Simulation summary

- bare silicon (001) surface with a 2×1 reconstruction, band of the Si-H stretch of SiH bonded to three Si (one mode per cell) at the reacting site after the step NH3(g) → NH2* + H* (at the two atoms of one dimer (bare Si and bare Si)), 2.4 nm² per periodic cell: PBEsol (remark: not checked against measurements; the product may have lower forms) surface-normal component of the infrared intensity per cell 13 km/mol
- otherwise hydrogen-covered germanium (110) face, band of the bend of GeH bonded to three Ge (4 modes per cell) at the reacting site before the step Si2H6(g) → Si2H5* + H* (at two bonded surface atoms (bare Ge and bare Ge)), 1.4 nm² per periodic cell: PBEsol (remark: not checked against measurements) surface-normal component of the infrared intensity per cell 1.7 km/mol
- 4H-SiC(0001) slab with one H adsorbed on every first-layer Si atom, band of the antisymmetric deformation of CH3 bonded to Si (6 modes per cell) at the reacting site after the step Si-H* + SiMe3(NMe2) → Si-SiMe3* + HNMe2, 1.0 nm² per periodic cell: PBEsol (remark: not checked against measurements; the product may have lower forms; rough, from few k-points) infrared band strength per cell, summed over the two in-plane axes 29 km/mol
- SiO2 (amorphous, surface OH: 4.1 nm⁻²), band of the Si-Cl stretch of Cl bonded to Si (mixed with the skeletal bend at SiH bonded to Cl and two O; one mode per cell) at the reacting site after the step O-SiHCl2* + H2O → O-SiHCl(OH)* + HCl (earlier: SiHCl3 binds at O-H and loses Cl as HCl), 1.5 nm² per periodic cell: r²SCAN+rVV10 (remark: not checked against measurements; one small patch, and a learned potential made the glass; the product may have lower forms; less sure, as it couples to atoms that were held) surface-normal component of the infrared intensity per cell 0.4 km/mol
- β-Si3N4(0001) with surface densities of 6.0 nm⁻² for NH2 and 6.0 nm⁻² for NH, band of the rock of CH3 bonded to N (mixed with the Hf-N stretch of N bonded to two C and Hf; the 4th highest in wavenumber of 4 such; one mode per cell) at the reacting site after the step N-H* + HfCp(NMe2)3 → N-Hf(C5H5)(NMe2)2* + HNMe2, 1.5 nm² per periodic cell: r²SCAN+rVV10 (remark: not checked against measurements; the product may have lower forms; less sure, as it couples to atoms that were held) surface-normal component of the infrared intensity per cell 4.4 km/mol
- fluorinated α-Al2O3(0001), with 15.3 bridging F per nm², band of the Al-F stretch of F bonded to two Al (mixed with the skeletal bend at Al bonded to three F and three O; motion of the slab's own bonds; 20 modes per cell), 1.4 nm² per periodic cell: PBEsol (remark: not checked against measurements) surface-normal component of the infrared intensity per cell 0.0 km/mol
- hydroxylated (-111) surface of monoclinic HfO2 with 2.3 terminal OH/nm² and 2.3 bridging OH/nm², band of the bend of NH bonded to C and Hf (mixed with the bend of CH bonded to two C; C-C stretch of CH bonded to two C; the higher in wavenumber of 2 such; one mode per cell) at the reacting site after the step OH* + aniline → NHPh* + H2O, 1.3 nm² per periodic cell: PBEsol (remark: not checked against measurements; the product may have lower forms) surface-normal component of the infrared intensity per cell 18 km/mol